DFT results

Compound; Case; Theory; Remark; Result
an O vacancy with added H near the interface of Si4O5N2 on Si(001); 4.7 Å into the amorphous Si4O5N2 from interface 1; HISS; "one site in one model; the defect moves or rebonds away from this site; its rebonding leaves an atom further out short of a bond; not checked against measurements"; "H binding energy at fixed charge state q = +1 (free-atom reference, positive = bound) 3.31 eV; E_b vs. free H atom (E_F = E_V of Si, positive if bound) 3.31 eV; energy required to remove H as a free atom with E_F at the center of the Si bandgap 3.31 eV"
near-interface V_O–H defect in the m-HfO2(001)/a-SiO2 stack; interface 1, 2.5 Å deep in the monoclinic HfO2; HISS; "one site in one model; not checked against measurements"; H binding energy at fixed charge state q = 0 (free-atom reference, positive = bound) 2.42 eV
C vacancy with added H near the interface of nitrided SiO2 on the polar faces of 4H-SiC; interface 1, nitrided SiO2 against the Si face ((0001)) of 4H-SiC, 3.8 Å into the 4H-SiC; DFT (r2SCAN); "one site in one model; not checked against measurements"; "H binding energy at fixed charge state q = +2 (free-atom reference, positive = bound) 1.89 eV; H binding energy at fixed charge state q = +1 (free-atom reference, positive = bound) 2.61 eV; H binding energy at fixed charge state q = 0 (free-atom reference, positive = bound) 2.42 eV; E_b(H) (free-atom reference, E_F = E_V of 4H-SiC, positive if bound) 2.19 eV; hydrogen binding energy referenced to the isolated atom (Fermi energy at the center of the 4H-SiC bandgap, positive if favorable) 2.61 eV"
germanium dangling bond with three germanium neighbors after hydrogen addition, close to the interface of GeO2 with Ge(001); located in Ge, interface 2 at a distance of 1.4 Å; hybrid DFT (HSE06); "one site in one model; a lower structure may be missing; not checked against measurements"; "H binding energy at fixed charge state q = 0 (free-atom reference, positive = bound) 2.81 eV; E_b vs. free H atom (E_F = E_V of Ge, positive if bound) 2.81 eV; energy required to remove H as a free atom with E_F at the center of the Ge bandgap 2.60 eV; H binding energy with respect to the isolated atom, Fermi energy at the conduction-band edge of Ge (positive if binding is favourable) 2.27 eV"
N vacancy with added H near the interface of Si3N4 on the polar faces of GaN; 1.4 Å into amorphous Si3N4 from interface 2 (N face, (000-1), of GaN); DFT (r2SCAN); "one site in one model; not checked against measurements"; "H binding energy at fixed charge state q = 0 (free-atom reference, positive = bound) 3.65 eV; H binding energy E_b (free-atom reference, positive if bound, E_F at the GaN CBM) 2.92 eV"
(V_O + H) near the interface of amorphous SiO2 with overlying orthorhombic Hf0.5Zr0.5O2(100); 0.3 Å from interface 2, on the orthorhombic Hf0.5Zr0.5O2 side; HISS; "one site in one model; the defect moves or rebonds away from this site; the passivant doesn't stay bonded at the defect; a nearby site is lower; a lower state of another sort isn't counted; includes a wider rearrangement of the stack; its depth differs with its charge; not checked against measurements"; "binding energy (positive if bound) relative to a free H atom (Fermi level at the VBM of orthorhombic Hf0.5Zr0.5O2) 5.40 eV; binding energy (positive if bound) relative to a free H atom (Fermi level at mid-gap of orthorhombic Hf0.5Zr0.5O2) 2.18 eV"
N on Si's site with added H near the interface of SiO2 on Si0.75Ge0.25(001) strained to Si; 8.1 angstroms inside the Si0.75Ge0.25 from interface 1; HISS; "one site in one model; the passivant doesn't stay bonded at the defect; not checked against measurements"; "H binding energy at fixed charge state q = 0 (free-atom reference, positive = bound) 2.82 eV; binding energy relative to an isolated H atom (positive if bound) with the Fermi level at the valence band maximum of Si0.75Ge0.25 2.61 eV; energy gain on capture of a neutral H atom from vacuum (Fermi level at the centre of the Si0.75Ge0.25 gap, positive if exothermic) 2.82 eV; H binding energy E_b (free-atom reference, positive if bound, E_F at the Si0.75Ge0.25 CBM) 2.53 eV"
an N vacancy with added H near the interface of Al2O3 on GaN(0001); 6.2 Å into the GaN from interface 2, the N face, (000-1), of GaN against Al2O3; HISS; "one site in one model; not checked against measurements"; "H binding energy at fixed charge state q = +1 (free-atom reference, positive = bound) 1.29 eV; H binding energy at fixed charge state q = 0 (free-atom reference, positive = bound) 2.41 eV; H binding energy E_b (free-atom reference, positive if bound, E_F at the GaN CBM) 1.96 eV"
copper substituting for gallium together with added hydrogen near the amorphous HfO2/amorphous InGaZnO4 interface; depth in a-InGaZnO4 = 3.1 Å, relative to interface 1; HISS; "one site in one model; not checked against measurements"; "H binding energy at fixed charge state q = 0 (free-atom reference, positive = bound) 5.59 eV; binding energy of H relative to a free H atom (positive if bound), Fermi level at the VBM of amorphous InGaZnO4 6.72 eV; energy released on binding a free H atom, with the Fermi level at mid-gap of amorphous InGaZnO4 5.22 eV; binding energy of H relative to a free H atom (positive if bound), Fermi level at the CBM of amorphous InGaZnO4 3.45 eV"
Ga vacancy with added H near the interface of amorphous SiO2 on amorphous InGaZnO4 (model 2); depth in a-InGaZnO4 = 2.4 Å, relative to interface 1; hybrid DFT (HSE06); "one site in one model; the defect moves or rebonds away from this site; includes a wider rearrangement of the stack; the carrier is trapped on other atoms nearby; its depth differs with its charge; not checked against measurements"; H binding energy at fixed charge state q = -2 (free-atom reference, positive = bound) 4.59 eV
aluminum vacancy with incorporated hydrogen near the interface between amorphous Al2O3 and the amorphous InGaZnO4 beneath it; depth in a-Al2O3 = 1.8 Å, relative to interface 1; DFT (r2SCAN); "one site in one model; the passivant doesn't stay bonded at the defect; its depth differs with its charge; not checked against measurements"; "H binding energy at fixed charge state q = 0 (free-atom reference, positive = bound) 5.55 eV; binding energy of H relative to a free H atom (positive if bound), Fermi level at the VBM of amorphous InGaZnO4 5.55 eV"